Calculated properties

Calculations on the 12 non-hydroxyl O atoms (those within 4 Å of the defect) at interstitial H (charge +1; as a hydroxyl; nearest metals Zn at 2.3 Å, Ga at 2.6 Å, Ga at 2.6 Å, Zn at 2.6 Å and Zn at 2.7 Å) in gallium zinc oxide (amorphous, 1 Ga per 1 Zn) with r2SCAN (remark: not checked against measurements; a learned potential made the glass; without the cell's charged background, about 0.2 eV higher per unit of positive charge) yield an average initial-state O 1s core-level binding energy shift relative to the same atoms in the defect-free structure of 0.19 eV.
Calculations on the etch step (*Ge)(*GeH)2Ge(NH2) + HCl(g) → (*Ge)(*GeH)GeCl(NH2) + *GeH2 (HCl breaking the Ge-Ge chain bond) on Ge(110), with one H on each top Ge atom (1.36 nm² cell) with transition-state theory on rev-vdW-DF2//r2SCAN+rVV10 (remark: r2SCAN+rVV10 missed its lab check on barriers; a higher saddle may lie on the way; a proton is already shared or passed in the adsorbed state) yield a base-10 logarithm of the first-order rate constant in s⁻¹ for reaction of the adsorbed reactant at 25 °C of -17.8, a base-10 logarithm of the first-order rate constant in s⁻¹ for reaction of the adsorbed reactant at 250 °C of -4.5 and a base-10 logarithm of the first-order rate constant in s⁻¹ for reaction of the adsorbed reactant at 600 °C of 2.7.
With r2SCAN-D4/SMD//B3LYP-D4, we obtain for the HF₂⁻-induced splitting of the Si–Si linkage in SiH₂F-SiH₃ (a molecular model of silicon) in water with NH₄⁺ present (3 additional explicit water molecules, 1 M preassociated etchant, associative pathway) (remark: this method missed its lab check) a Gibbs free energy of the product complex relative to the separated reactants at 25 °C of -111.6 kJ mol⁻¹.
Calculations on the etch step *TiF + *O + HF(g) + HF(g) → *TiF-F + *O-H + HF(g) (HF splitting its H-F bond over TiF and O, with a second HF as the proton's relay) on fluorinated anatase TiO₂ (001) with terminal F at 4.7 atoms per nm² (surface area of 1.28 nm² per cell) with r2SCAN+rVV10 (remark: not checked against measurements) yield a total binding energy of the two co-adsorbed molecules before reaction (negative if bound) of -1.42 eV, a ΔE (separated reactants → separated products) of -1.06 eV, an energy of reaction from the isolated reactants to the adsorbed products, without desorption of -1.47 eV and a desorption energy (E_des) of the gas-phase product of 0.41 eV.
With rev-vdW-DF2, we obtain for the Langmuir–Hinshelwood step Si₃H₈* + I* → SiH₃SiH₂SiH₂* + HI* on I-precovered (5.2 I per nm²), Si-terminated NbSi₂(101̄2) (in-plane cell area 1.53 nm²) (remark: this method missed its lab check on clean surfaces' barriers; an adsorbed state may be short-lived; the barrier may be too high, as the path starts above the reactants' lowest state; the surface itself rearranges) a barrier height from the separately adsorbed reactants of 1.90 eV.
Calculations on one impact of a neutral 50 eV Kr atom on Si0.5Ge0.5(100)-(2×1), with one Cl on each dimer atom (incident along the normal, on a line that passes 0.53 Å from Cl 2.0 Å above the top and 1.22 Å from Ge at the top, slab at 0 K, at the moment of the greatest force on the projectile) with r2SCAN molecular dynamics (remark: the slab is thin for this impact; one trajectory, not a mean) yield a projectile position along the inward surface normal, with the highest host atom as zero of -3.20 angstrom.
With r2SCAN, we obtain for interstitial O defect near the a-Al₂O₃/β-Ga₂O₃ interface with (2̄01) orientation (4.2 Å into the β-Ga2O3 from interface 1, bonded to 2 O at charge +2, bonded to 3 Ga at charge -2) (remark: one site in one model; not converged with the cell's size; the same calculation in HSE06 missed its lab check) a defect effective U parameter centered on charge state -1 of -0.35 eV.
Calculations on an O atom (bonded to 3 Ga; 3.98 Å from the defect) at interstitial H (charge -1; as a hydroxyl; nearest metals Ga at 2.2 Å, Ga at 2.3 Å, In at 2.7 Å, Ga at 3.3 Å and Ga at 3.6 Å) in indium gallium oxide (amorphous, 1 In per 5 Ga) with r2SCAN (remark: such values missed their lab check; a learned potential made the glass; the structure isn't a minimum in HSE06; it may ionize in a larger cell; metals trap two of the electrons, and in HSE06 such forms are almost never as stable as charge +1) yield a ¹⁷O quadrupolar coupling constant C_Q of 5.21 MHz and a quadrupolar asymmetry of 0.18.
Calculations on the reaction Ga(CH3)2* → GaCH3* + CH3* (decomposition of an adsorbed fragment; the group's CH3 moves to a surface In atom that is bonded to its site, and its Ga atom bonds to a surface As atom that is two bonds from its site) at two bonded surface atoms (In-CH3 and As-Ga(CH3)2) on InAs (110) surface, otherwise clean (A = 1.57 nm² per surface cell) with r2SCAN+rVV10 yield a TS distance between the C and In atoms that become bonded of 2.32 angstrom, a TS distance between the Ga and As atoms that become bonded of 2.57 angstrom, a transition-state interatomic distance of the Ga–C bond broken in the reaction of 2.49 angstrom and a lower bound on ν_imag at the transition state of 137 cm⁻¹.
With HSE06 on r2SCAN geometries, we obtain for an O atom (bonded to 2 In, 1 Ga and 1 Zn; 3.59 Å from the defect) at an O vacancy with one H 2.5 Å away (charge -1; as H on metal; the missing O was bonded to 2 In, 1 Ga and 1 Zn; the metals nearest to the vacant site are In at 1.8 Å, In at 1.9 Å, In at 2.7 Å, In at 3.3 Å and Ga at 3.6 Å) in amorphous 5:1:3 indium-gallium-zinc oxide (remark: such values missed their lab check; a learned potential made the glass; it may ionize in a larger cell; metals trap two of the electrons, and in HSE06 such forms are almost never as stable as charge +1) a ¹⁷O quadrupolar coupling constant C_Q of 2.58 MHz.
Calculations on the reaction O(g) → O(surface) on Au(111) surface carrying 10.3 adsorbed oxygen atoms per nm², with no termination before adsorption (surface area of 0.87 nm² per cell) with r2SCAN+rVV10 (remark: this method missed its lab check; a rebuilt layer, which a real surface needn't reach) yield a mean reaction energy between zero coverage and this coverage of -3.01 eV.
With HSE06//r2SCAN+rVV10, we obtain for 4H-SiC(0001̄) with one H on each top C atom, after adsorbing 24.4 O per nm² (surface area of 0.98 nm² per cell) (remark: a rebuilt layer, which a real surface needn't reach; on the hexagonally stacked one of this polytype's two terraces; r2SCAN+rVV10 missed its lab check on level shifts) a VBM of the upper half of the slab vs. vacuum of -5.95 eV and a local LUMO energy in the slab's upper half (vacuum level as zero) of -3.02 eV.